Simulation summary

| Formula | System | Theory | H–B bond length at the defect [Å] | Mean O–B distance (defect O to 2 B neighbours) [Å] |
|---|---|---|---|---|
| hexagonal BN | O–H defect pair (O_N–H_i), defect charge 0, Cs point symmetry, lattice constants taken from experiment | RPBE | 1.194 | 1.444 |